Computed values

CaCu4SbAs (space group Cmmm)
functional: HSE06
remark: doubtful: it includes the strain energy of another functional's geometry
CaCu4Sb2–CaCu4As2 mixing energy (P42/mnm endmembers as reference): 7.889 meV atom⁻¹